When Y2Mg3In4 (space group Cmce) is calculated with r²SCAN, the partial DOS of Y 4d states at E_F per eV and Y atom is 1.03, the partial DOS of In 5s states at E_F per eV and In atom is 0.046 and the partial DOS of In 5p states at E_F per eV and In atom is 0.36.

We ran r²SCAN on La2Pd4Ge3As (space group P4mm) and found that its unscreened intraband plasma energy is 4.70 eV, its smallest eigenvalue of the unscreened plasma frequency tensor is 4.15 eV, its lowest bulk plasmon energy is 14.17 eV, its solar absorptance of an opaque sample is 46 %, its luminous transmittance T_lum for a 10 nm thin film is 37 % and its spectral width of the hyperbolic regime is 0.00 eV.

When Ti3NbZn (space group C2/m) is calculated with r²SCAN, the ΔE_f is -0.1 eV per atom.

When BaTm2Se4 (space group Pnma) is calculated with r²SCAN+rVV10, the electron effective mass m_n* (density of states) is 0.52 m₀, the effective density of states at the conduction band edge at 300 K is 9.4e+18 cm⁻³, the CB1–CB2 separation is 0.28 eV, the m_h is 0.71 m₀, the valence-band density-of-states effective mass is 1.1 m₀ and the effective density of states in the valence band at 300 K is 2.8e+19 cm⁻³.

When AgCoF4 (space group Cmmm) is calculated with r²SCAN+U, the pressure derivative of the band gap is -77.7 meV/GPa, the calculated derivative of the band gap with respect to ln V is 5.36 eV, the calculated V(∂E_g^dir/∂V) is 5.30 eV, the normalized volume derivative of the magnetic moment, (V/M)(dM/dV) is 0.08 and the bulk modulus under hydrostatic loading is 69.0 GPa.

When PtAu5 (space group C2/m) is calculated with r²SCAN, the L* (CIELAB colour) is 81, the a* is 2, the yellowness (b*) is 5 and the CIELAB chroma C* is 5.

We ran r²SCAN on NbPd2Au6 (space group C2/m) and found that its Fermi-level density of states is 0.61 per eV per atom.

When Ti5FeCo4 (space group P4/mmm) is calculated with r²SCAN, the total magnetic moment per atom is 0.4 μB per atom.